Computed values

| Crystal | System | Method | Remark | Segregation energy from the ninth to the top atomic layer, negative if favourable [eV] | E_seg, 9th → 3rd layer, under a dimer row (negative if favorable) [eV] |
|---|---|---|---|---|---|
| clean diamond(001)-2×1 | neutral P atom on C's site, 1.01 nm² cell | RPBE//r2SCAN+rVV10 | r2SCAN+rVV10 missed its lab check; a carrier lies partly on the slab's underside; includes a rearrangement of the surface; its electronic state is in doubt; the reference's carrier lies at the surface, so it depends on that one's depth | -5.77 | -1.55 |